Sn3Se4 in #55, in the Pb3Se4 lattice by DFT-r2SCAN (remark: doubtful: it relaxed to a cell whose proportions differ from the given one's by over 8%; without LO-TO splitting) -> highest phonon wavenumber at q = 0 (without LO–TO splitting) 204 1/cm
SrVF6 in #166 by WC -> net spin moment 0.12 μB/atom
Pd3MoSe5 in #146 by SOGGA -> DOS within ~0.2 eV of E_F 0.510 states/eV per atom
WIr2 in #63 by DFT-r2SCAN -> electron-phonon coupling strength λ 0.379, electronic MFP λ_e (T = 300 K) 7.461 nm
Ba3As2 (barium arsenide) in #164 by DFT-HSE06 -> theoretical lowest direct bandgap 1.094 eV
Au4Ag in I4/mmm by DFT-r2SCAN -> volume per atom 17.5 Å³ per atom
ZrSe2 (zirconium diselenide) in #11 by DFT-r2SCAN -> bulk modulus 67 GPa
layered hexagonal MgMoN2 by PBEsol on HSE06 bands with spin–orbit coupling -> basal-plane hole mobility at 300 K 619.0 cm² V⁻¹ s⁻¹, μ_h (∥ c, 300 K) 257.3 cm² V⁻¹ s⁻¹, mean in-plane hole mobility at 300 K (plane of strain) 619.0 cm² V⁻¹ s⁻¹, hole drift mobility perpendicular to the plane of strain (T = 300 K) 257.3 cm² V⁻¹ s⁻¹
La2NiSi in #160, in the La2NiGa lattice by DFT-r2SCAN -> ρ(300 K) 96.2 μΩ-cm
AlGaNAs in #26 by r2SCAN+rVV10 (remark: doubtful: it includes the strain energy of another functional's geometry) -> heat of formation -0.62 eV/atom
NbMo2Se2Te4 in #156 by rVV10 -> DOS within ~0.2 eV of E_F 0.569 states/eV per atom
MgYZn2In in I-4m2 by PET-OMat-S (machine-learned potential) -> lowest zone-center optical phonon frequency (negative if imaginary) 87.51 1/cm
In3GaP3As in Cm, -1.2% biaxial strain in the (001) plane by DFT-r2SCAN -> lowest zone-center optical phonon frequency (negative if imaginary) 49.02 1/cm
GeSi7C8 in #216 by PET-OMAD-S (machine-learned potential) -> bulk modulus 208 GPa
ZrPt2S2Te4 in #156, +0.75% (0001) biaxial strain by r2SCAN+rVV10+SOC -> DOS within ~0.2 eV of E_F 0.422 states/eV per atom, energy relative to the unstrained structure 1.142 meV atom⁻¹, average in-plane stress (σ_xx + σ_yy)/2 (tensile > 0) 0.942 GPa
YIn4N5 in #119 by HISS -> theoretical lowest direct bandgap 1.828 eV
Fe2CoPtNi2 in #99, (110)-plane biaxial strain: -2.4%, cell clamped out of plane by PET-OMat-S (machine-learned potential) -> energy relative to the unstrained structure 16.38 meV atom⁻¹, average in-plane stress (σ_xx + σ_yy)/2 (tensile > 0) -8.697 GPa
Ra2SrS3 in #71 by DFT-HSE06 -> lowest zone-center optical phonon frequency (negative if imaginary) 58.21 1/cm
CsRb2AsF6 in #146, in the CsRb2SbF6 lattice by DFT-r2SCAN -> lowest zone-center optical phonon frequency (negative if imaginary) 54.75 1/cm
ZrTa2 in #227 by DFT-r2SCAN -> DOS within ~0.2 eV of E_F 2.139 states/eV per atom, orientationally averaged unscreened plasma frequency 4.125 eV, product of resistivity and electron mean free path, averaged over directions 7.182 10⁻¹⁶ Ω m²
KNaLiVSe4 in #82 by PET-MAD-S 1.6+D3(BJ) (machine-learned potential) -> volume per atom 26.3 Å³ per atom
Ba2Mg3CdSb4 in C222 by DFT-r2SCAN -> volume per atom 31.0 Å³ per atom
Li2RuIn in F-43m by AM05 -> DOS within ~0.2 eV of E_F 0.523 states/eV per atom, average electron speed at the Fermi level 4.371 10⁵ m/s
CuInS2 (copper indium sulfide) in #160 by DFT-PBEsol -> Debye temperature from elastic wave velocities 263.4 K; vs experimental value: CuInS2 (chalcopyrite, I-42d): Debye temperature 264 K
Hg3Zn2S4Te in #160 by Stillinger-Weber (force field) -> lowest zone-center optical phonon frequency (negative if imaginary) 34.17 1/cm
Cl3F in #36, at 2 GPa by HSE06+D3 -> theoretical electronic band gap 4.11 eV
HfV2C2N in #156 by DFT-PBEsol (remark: without LO-TO splitting) -> highest phonon wavenumber at q = 0 (without LO–TO splitting) 687 1/cm
Cu7Ge in Fm-3m by DFT-PBEsol -> heat of formation -0.02 eV/atom
Ga2Al2Sb3As in #25 by PET-OMat-S (machine-learned potential) -> heat of formation -0.19 eV/atom
HgZnSeTe in #156 by BLYP -> theoretical electronic band gap 0.00 eV
InAl2GaAs2Sb2 in #6 by DFT-PBEsol -> heat of formation -0.19 eV/atom
MoAg2 in R-3m by DFT-PBEsol -> DOS within ~0.2 eV of E_F 0.676 states/eV per atom, average electron speed at the Fermi level 6.100 10⁵ m/s, Voigt–Reuss–Hill shear modulus 34.25 GPa, polycrystalline Young's modulus (Hill) 96.17 GPa, stiffness matrix element C11 241.7 GPa, stiffness matrix element C12 210.4 GPa